Calculated properties

gaseous GaPhCl, name: chloro(phenyl)gallium by ωB97M-V//ωB97X-D3(BJ) (remark: not checked against measurements) => adiabatic electron affinity Eea 2.22 eV
gaseous SiMeCl2, name: dichloro(methyl)silicon by B2GP-PLYP-D3(BJ)//ωB97X-D3(BJ) => adiabatic electron affinity Eea 2.12 eV
gaseous CFBrCF by ωB97M-V//ωB97X-D3(BJ) (remark: not checked against measurements) => adiabatic electron affinity Eea 2.63 eV
gaseous TeF, name: tellurium monofluoride by PBE0-D3(BJ)//ωB97X-D3(BJ) (remark: this method's mean absolute error is over its lab check's limit) => adiabatic electron affinity Eea 2.09 eV